Computed values

Zr2ZnN [R-3m], Sn substituting for Zr, 1 in 14 by r²SCAN+rVV10 → ΔE_sub 1.76 eV
ZrPd5As [P4/mmm, No. 123], Ti_Zr, substitution level 1/4 by MACE-MPA-0 (machine-learned potential) → ΔE_sub 0.81 eV